* intermetallic La₂Rh₂Pd, (100) thin film, about 9 Å thick (on the ordered crystal's own axes): PBEsol+U DOS within ~0.2 eV of E_F 0.687 states/eV per atom
* intermetallic Nb₄WMo₅ (P4/mmm, No. 123): HSE DOS within ~0.2 eV of E_F 0.496 states/eV per atom
* intermetallic Nb₃W₄Mo (P4mm, No. 99), (110)-oriented surface, 9.0 Å film: GGA-PBEsol DOS within ~0.2 eV of E_F 0.818 states/eV per atom
* intermetallic CaMgYZn, (110) thin film, about 10 Å thick, with Li for the outermost Ca: vdW-DF3-opt1 DOS within ~0.2 eV of E_F 0.826 states/eV per atom
* intermetallic PtNi₈ (I4/mmm, No. 139), (100)-oriented surface, 11.2 Å film: GGA-PBEsol DOS within ~0.2 eV of E_F 1.747 states/eV per atom, spin polarisation near the Fermi level -74.49 %, maximum site-projected spin moment 0.772 Bohr magnetons
* intermetallic Fe₇Ir (I4/mmm, No. 139), (100)-oriented surface, 10.1 Å film: GGA-PBEsol DOS within ~0.2 eV of E_F 1.032 states/eV per atom, spin polarisation near the Fermi level 7.38 %, maximum site-projected spin moment 2.715 Bohr magnetons
* TaRu5Si4 (P4/mmm), (101) surface, 11.4 Å film: r²SCAN+rVV10+SOC DOS within ~0.2 eV of E_F 0.388 states/eV per atom
* hafnium vanadium nitride (Hf₄VN₄) (I4/m, No. 87), (100)-oriented surface, 3.4 Å film: r²SCAN+SOC DOS within ~0.2 eV of E_F 0.362 states/eV per atom, maximum site-projected spin moment 2.294 Bohr magnetons, maximum absolute local orbital moment 0.041 Bohr magnetons
* 4H-silver, (101̄1)-oriented surface, 4.2 Å film: r²SCAN+D3(BJ) DOS within ~0.2 eV of E_F 0.272 states/eV per atom
* NbMo (Pm-3m): r²SCAN DOS within ~0.2 eV of E_F 0.551 states/eV per atom, mean carrier speed at the Fermi energy 8.780 10⁵ m/s
* Y2PdGe2 (P4/mbm), (100) surface, 13.5 Å film: r²SCAN DOS within ~0.2 eV of E_F 0.537 states/eV per atom
* intermetallic TiTaMnIr (F4̄3m, No. 216), (110)-oriented surface, 8.7 Å film: GGA-PBEsol DOS within ~0.2 eV of E_F 0.674 states/eV per atom
* niobium molybdenum selenide (Nb₂MoSe₆) (C2/m, No. 12), free-standing 2D crystal, 2 layers: HISS DOS within ~0.2 eV of E_F 0.165 states/eV per atom
* AgSn (I4/m), (110) surface, 22.5 Å film: GGA-PBEsol DOS within ~0.2 eV of E_F 0.343 states/eV per atom
* intermetallic Ti₂Nb₂In (C2/m, No. 12): HSE12s DOS within ~0.2 eV of E_F 0.861 states/eV per atom
* intermetallic Ti₅WRu₆, (001) thin film, about 13 Å thick ({110} on the underlying cubic axes): GGA-PBEsol DOS within ~0.2 eV of E_F 0.632 states/eV per atom
* platinum zinc germanide (Pt₂ZnGe₂), (112̄0) thin film, about 9 Å thick (on the ordered crystal's own axes), with Ag for the outermost Pt: HSE DOS within ~0.2 eV of E_F 0.330 states/eV per atom
* lanthanum nickel germanide (LaNiGe₂) (Pnma, No. 62), (001)-oriented surface, 15.7 Å film: r²SCAN+rVV10 DOS within ~0.2 eV of E_F 0.504 states/eV per atom
* intermetallic BaMg₂AuZn (I4mm, No. 107), (100)-oriented surface, 6.7 Å film: r²SCAN (remark: doubtful) DOS within ~0.2 eV of E_F 0.698 states/eV per atom
* intermetallic Ti₂VMo₂ (R3̄m, No. 166): GAM DOS within ~0.2 eV of E_F 1.301 states/eV per atom
* intermetallic SrPdZnSn₂, (100) thin film, about 9 Å thick (on the ordered crystal's own axes), with Ni for the outermost Pd: HSE DOS within ~0.2 eV of E_F 0.398 states/eV per atom
* ZrTa2 (P63/mmc), (10-10) surface, 4.8 Å film: HSE DOS within ~0.2 eV of E_F 0.887 states/eV per atom
* Ti4In2C (I41/amd), (001) surface, 6.4 Å film: r²SCAN+rVV10 DOS within ~0.2 eV of E_F 0.889 states/eV per atom
* calcium scandium selenide (CaScSe₂) (R3̄m, No. 166): GGA-PBEsol DOS within ~0.2 eV of E_F 0.459 states/eV per atom, mean carrier speed at the Fermi energy 4.913 10⁵ m/s, Hill shear modulus 44.60 GPa, polycrystalline Young's modulus (Hill) 110.2 GPa, elastic constant C11 125.1 GPa, elastic constant C12 33.74 GPa